DFT (LDA) run on ordered YSc₁.₅Al₀.₅N₃ (C2, monoclinic), neutral Va_Al defect, supercell size: 48 atoms (remark: doubtful: the moment doesn't fit the electron count, so bands are partly filled on this k-mesh) finished: total spin magnetic moment of the cell = 0.757 μB, largest atomic spin magnetic moment = 0.210 μB
r2SCAN+rVV10 run on PdGeS₃ (C2/m, monoclinic), Bi_Ge defect, on 1 of 6 sublattice sites finished: total spin magnetic moment of the cell = 1 μB, largest atomic spin magnetic moment = 0.255 μB
DFT-r2SCAN run on NbSmNaKO₅ (P4/nmm, tetragonal), neutral Va_Na defect, supercell size: 36 atoms finished: total spin magnetic moment of the cell = 19 μB, largest atomic spin magnetic moment = 4.747 μB
DFT (LDA) run on Zn2GeO4 (R-3), Ga substituting for Ge, 1 in 6 finished: total spin magnetic moment of the cell = 0.994 μB, largest atomic spin magnetic moment = 0.188 μB
r2SCAN+D3(BJ)-ATM run on chalcopyrite CuGaSe2 (I-42d), Ta substituting for Ga, 1 in 10 finished: total spin magnetic moment of the cell = 2 μB, largest atomic spin magnetic moment = 1.109 μB
TASK run on NiC₂N₂S₂ (C2/m, monoclinic), neutral Cᵢ defect, supercell size: 42 atoms finished: total spin magnetic moment of the cell = 9.998 μB, largest atomic spin magnetic moment = 1.488 μB
DFT-HSE06 run on Ga₄BAs₃Sb₂ (R3m, rhombohedral), neutral Hᵢ defect, supercell size: 40 atoms (remark: doubtful) finished: total spin magnetic moment of the cell = 1 μB, largest atomic spin magnetic moment = 0.177 μB
TM run on silica (C2, monoclinic), vanadium-on-Si substitution (site 4 of 4), doped with 12.5% vanadium finished: total spin magnetic moment of the cell = 1 μB, largest atomic spin magnetic moment = 0.910 μB
mTASK run on Ta2O5 (Cmmm), Rh substituting for Ta, 1 in 12 finished: total spin magnetic moment of the cell = 2 μB, largest atomic spin magnetic moment = 0.972 μB
DFT-r2SCAN run on TlSe-type In₀.₅Ga₀.₅Te, Co_Ga defect, on 1 of 8 sublattice sites (remark: doubtful: the moment doesn't fit the electron count, so bands are partly filled on this k-mesh) finished: total spin magnetic moment of the cell = 3.103 μB, largest atomic spin magnetic moment = 2.341 μB
DFT-PBEsol run on InBiBa₂Se₅ (Cmc2₁, orthorhombic), Ti_Bi defect, doped with 25% titanium (remark: doubtful: the moment doesn't fit the electron count, so bands are partly filled on this k-mesh) finished: total spin magnetic moment of the cell = 0.889 μB, largest atomic spin magnetic moment = 0.629 μB
r2SCAN+D3(BJ) run on yttrium scandate (Pnma, orthorhombic), Au_Sc defect, on 1 of 8 sublattice sites finished: total spin magnetic moment of the cell = 2 μB, largest atomic spin magnetic moment = 0.907 μB